Calculated properties

CaSnSeO6 [P312, No. 149]
functional: SOGGA11
mean clamped-ion dielectric constant: 3.301
long-wavelength index of refraction (isotropic average): 1.817
birefringence (ne − no): -0.196